First-principles data

Al substituting for Ni at the Σ3 (111)[1-10] symmetric tilt grain boundary in CsCl-type NiAl (3.52 solute atoms per nm²) was studied in DFT (r2SCAN), where its d_min(Al-Ni) equals 2.27 Å, its shortest Al-Al contact equals 2.61 Å and its segregation-induced normal expansion of the grain boundary, relative to the undecorated boundary equals 0.20 Å.